Calculated properties

PbSiC2 in P3m1 was studied in GGA-PBEsol, where its lowest optical phonon at the zone centre (negative if imaginary) equals 136.1 cm⁻¹.
monoclinic In₂GaAlS₆ in Cm, monoclinic was studied in MACE-MPA-0+D3(BJ) (machine-learned potential), where its lowest optical phonon at the zone centre (negative if imaginary) equals 45.01 cm⁻¹.
trigonal Mg₂Cd₄S₃Se₃ in P3m1, trigonal was studied in PET-MAD-S 1.6 (machine-learned potential), where its lowest optical phonon at the zone centre (negative if imaginary) equals 25.53 cm⁻¹.
Within PET-MAD-S 1.6 (machine-learned potential), hexagonal W₂MoN₃ in P6̄m2, hexagonal is found to have a lowest optical phonon at the zone centre (negative if imaginary) of 66.13 cm⁻¹.